Calculated properties

1. reaction AlH3(N(CH3)3)* → AlH3* + N(CH3)3* on Al/Rh-terminated RhAl(110) precovered with 15.8 Rh per nm², slab cell with a surface area of 1.01 nm²: optB88-vdW//rev-vdW-DF2 (remark: the same calculation in rev-vdW-DF2 missed its lab check on clean surfaces' barriers; only an estimate, as no saddle converged) energy of the transition state relative to the gas-phase reactant -1.81 eV